DFT results

compound, symmetry, case, method, "d_min(Ca–Sb), q = 0 [Å]", "off-center distance of the Ca dopant, charge state 0 [Å]", "d_min(Ca–Sb), q = -1 [Å]", "off-center distance of the Ca dopant, charge state -1 [Å]"
AlSb, No. 216, Ca(Al), HSE06, 2.94, 0.81, 2.88, 0.21